Calculated properties

WC predicts that Ti3NbO8 (space group Cm) has an electronic density of states near the Fermi level (within about 0.4 eV) of 0.545 states/eV per atom. LDA gives a (110) film of V2Ga (about 11 Å thick) a total magnetic moment per atom of 0.2 Bohr magnetons per atom. MS-B86bl gives Mo at the Nb position (Mo_Nb) (site 2 of 4) in Nb4VO12 (space group P1) (1 of 8 replaced) (remark: doubtful: it includes the strain energy of another functional's geometry) an energy of substitution of 3.1 eV. LDA gives Cd substituting for Sb (next to 6 Te) in GeSb4STe6 (space group P-3m1) (1 in 16) (remark: doubtful: it includes the strain energy of another functional's geometry) an energy of substitution of -0.2 eV.